Calculations on cubic Tl3TaS4 (space group No. 218) (ISPIN = 1) with r2SCAN yield a D_calc of 5.78 g/cm^3 and a cohesive energy of 3.97 eV per atom.